Calculated properties

zirconium titanium bismuth phosphide Zr<sub>3</sub>TiBi<sub>2</sub>P<sub>2</sub> (space group P3m1)
functional: HSE06
formation enthalpy: -1.07 eV atom⁻¹

cesium potassium thallium iodide Cs<sub>2</sub>KTl<sub>3</sub>I<sub>6</sub> (space group Cm)
functional: LAK
remark: doubtful: it includes the strain energy of another functional's geometry
formation enthalpy: -1.41 eV atom⁻¹